Calculated properties

When Nb₅Pt₃ (space group Cmmm) is calculated with r2SCAN, the elastic constant C11 is 245 GPa, the elastic constant C12 is 208 GPa, the elastic constant C13 is 211 GPa, the elastic constant C22 is 312 GPa, the elastic constant C23 is 146 GPa and the elastic constant C33 is 310 GPa.
We ran r2SCAN on MnFe₂Pd₅ (space group Pbam) and found that its DOS at the Fermi level is 0.40 per eV per atom.
When Zr₅RhZn₄ (space group P4/mmm) is calculated with r2SCAN, the bare Drude plasma energy is 2.72 eV, the minimum unscreened ħω_p over polarizations is 1.95 eV, the energy of the lowest-lying plasmon is 15.16 eV, the solar absorptance αs (opaque) is 43 %, the T_lum (film thickness 10 nm) is 20 % and the hyperbolic window width is 0.00 eV.
We ran r2SCAN on Er2Rh3Ge (space group R-3m) and found that its spectral reflectance R(λ) at 450 nm is 56 %, its spectral reflectance R(λ) at 550 nm is 57 %, its spectral reflectance R(λ) at 633 nm is 60 % and its spectral reflectance R(λ) at 650 nm is 60 %.
When AgCu₂O₄ (space group P1̄) is calculated with r2SCAN, the elastic constant C24 is 19.6 GPa, the elastic constant C25 is 8.0 GPa, the elastic constant C26 is -66.2 GPa, the elastic constant C34 is 44.6 GPa, the elastic constant C35 is 16.4 GPa and the elastic constant C36 is -12.3 GPa.
When KSeO₃F (space group P3̄m1) is calculated with r2SCAN, the minimum Se–O interatomic distance is 1.61 Å, the minimum Se–F interatomic distance is 1.76 Å and the minimum K–O interatomic distance is 2.70 Å.
We ran r2SCAN on Hf₄ZnC₂N (space group R3̄m) and found that its n(Hf 5d) per atom summed over filled states is 2.8, its hafnium 5d band centre (filled states only, Fermi level at zero) is -3.29 eV, its n(Zn 3d) per atom summed over filled states is 9.9, its zinc 3d band centre (filled states only, Fermi level at zero) is -7.22 eV, its n(C 2p) per atom summed over filled states is 3.4 and its carbon 2p band centre (filled states only, Fermi level at zero) is -3.54 eV.
When Ti₆GaN (space group R3̄) is calculated with r2SCAN, the magnetic moment per atom is 0.0 Bohr magnetons per atom.
We ran r2SCAN+U on Li₄Co₃OF₁₁ (space group P1) and found that its atomic volume is 10 Å^3/atom.
We ran r2SCAN+U on K2NaV3F12 (space group R-3) and found that its enthalpy of formation is -3.2 eV atom⁻¹.
We ran r2SCAN+rVV10 on C₂₂H₂₈Cd₂Cl₂N₄O₆ (space group P1̄) and found that its K0 is 12 GPa.
We ran r2SCAN on Li₃Ta₇O₁₉ (space group P6₃/m) and found that its density-of-states mass of conduction electrons is 1.9 m0, its conduction-band effective DOS at 300 K is 6.7e+19 cm^-3, its gap to the next-higher conduction band is 0.18 eV, its valence-band hole effective mass is 3.3 m0, its hole density-of-states effective mass is 5.9 m0 and its effective valence band density of states (300 K) is 3.6e+20 cm^-3.
When Cu₂PtAl (space group F4̄3m) is calculated with r2SCAN, the density of states at the Fermi energy including spin-orbit interaction is 0.31 per eV per atom and the E_coh with spin-orbit coupling is 4.61 eV atom⁻¹.
When LiPtIO6 (space group P-31c) is calculated with r2SCAN, the atomic volume is 12 Å^3/atom.
When the 121Sb Mössbauer spectrum of Ag₅Sb (space group P6̄2m) is calculated with r2SCAN, the Sb IS vs. InSb is -1.46 mm/s, the Sb quadrupole coupling constant is 3.36 mm/s, the electric field gradient Vzz at Sb is -7.66 ×10²¹ V/m² and the antimony electric field gradient (EFG) asymmetry parameter is 0.00.
When Sc₂Rh₃Zn (space group P3̄m1) is calculated with r2SCAN, the ε″ (interband, 3 eV) is 10 and the ε″ (interband, 5 eV) is 14.